Simulation summary

Sr2BaO3 (P-3m1); r2SCAN; E_f: -2.9 eV/atom
SnMnAg2S4 (I-42m); r2SCAN; volume: 20 Å3/atom
Br2ICl (C2/m); HSE06+D3; volume: 37 Å3/atom
MgZn4Te4Se (I-4); r2SCAN; one-third of the trace of the high-frequency dielectric tensor: 6.970; directionally averaged long-wavelength refractive index: 2.640
RhMoTa6 (Cmmm); HSE06; calculated electronic band gap: 0.0 eV
Y2HfO3 (I4/mmm); MACE-MPA-0 (machine-learned potential) (remark: without LO-TO splitting); highest phonon wavenumber at q = 0 (without LO–TO splitting): 327 1/cm
silver fluoride (AgF) (I4/mmm), keeping the HgF lattice; v2-sregTM; density of states within about 0.2 eV of the Fermi energy: 0.563 states/eV per atom; mean Fermi velocity ⟨vF⟩: 1.242 10⁵ m/s
TaNi2Si2 (I4/mmm); r2SCAN; crystallographic density Dx: 9.307 g/cm³; mean nearest-neighbor separation: 2.338 Å; cell length a: 3.575 Å; unit cell dimension c: 9.895 Å; average of the 16 shortest interatomic distances from the Ta site: 2.914 Å
TaMoW3 (I4mm); r2SCAN+rVV10; E_f: -0.1 eV/atom
InPt2Zr (Fm-3m); PBEsol (remark: without LO-TO splitting); highest phonon wavenumber at q = 0 (without LO–TO splitting): 165 1/cm
AgLaMgSi2 (F222); OFR2; density of states within about 0.4 eV of the Fermi energy: 0.384 states/eV per atom
NiSrF6 (R-3m), under biaxial strain of -4.5% in the (11-20) plane; r2SCAN; calculated electronic band gap: 2.1 eV